{"compound": "S diffusion along the Σ9 (114)[1-10] symmetric tilt grain boundary in bcc Mo", "method": "DFT (r2SCAN)", "remark": "this method missed its lab check", "segregation energy relative to the most stable site in bulk Mo (negative = favourable) [eV]": -2.85}